We ran r2SCAN+rVV10 on the band of the bend of CH bonded to two C (the 5th highest in wavenumber of 7 such; one mode per cell) at the reacting site after the step O-H* + SiPh(OMe)3 → O-SiPh(OMe)2* + MeOH on α-cristobalite SiO2(101) surface with 4.9 single silanol groups per nm² (1.6 nm² cell) (remark: such values missed their lab check in r2SCAN+rVV10; the product may have lower forms) and found that its ν̃_harm is 940 cm-1 and its harmonic wavenumber after deuteration (H → D) is 770 cm-1. We ran PBEsol on the band of the bend of SiH bonded to Cl and two Si (the higher in wavenumber of 2 such; one mode per cell) at the reacting site before the step Cl* + H* → HCl(g) (with both atoms from the first of two neighbouring top atoms that aren't dimerised (SiH-Cl and SiH-H); each site atom also has an outer H) on otherwise hydrogen-saturated 2×1 silicon (001) surface (2.4 nm² cell) and found that its ν̃_harm is 715 cm-1.